Computed values

LDA predicts that the antipolar Pbca phase of ZrO2 with Al substituted on 12.5% of the cation sites and 3.12% of the O sites vacant for charge compensation (epitaxially strained to the (001) plane of the polar phase at +2% biaxial strain, in its own lowest-energy orientation, single Zr28Al4O62 SQS) (remark: not checked against measurements) has an E_rel (reference: monoclinic film) of 79.5 meV per formula unit. LDA predicts that t-ZrO2:Sc (P42/nmc) with 12.5% Sc on the cation sublattice and 3.12% charge-compensating V_O on the O sublattice (epitaxially strained to the (111) plane of the polar phase at +2% biaxial strain, in its own lowest-energy orientation, single Zr28Sc4O62 SQS) (remark: the same calculation in r2SCAN+rVV10 missed its lab check; the tetragonal cell is distorted, and is tetragonal only on average) has an E_rel (reference: monoclinic film) of -45.5 meV per formula unit. r2SCAN+rVV10 gives the antipolar Pbca phase of Hf0.5Zr0.5O2 with Al substituted on 12.5% of the cation sites and 3.12% of the O sites vacant for charge compensation (epitaxially strained to the (001) plane of the polar phase at +2% biaxial strain, in its own lowest-energy orientation, single Hf14Zr14Al4O62 SQS) (remark: not checked against measurements) an E_rel (reference: monoclinic film) of 83.9 meV per formula unit.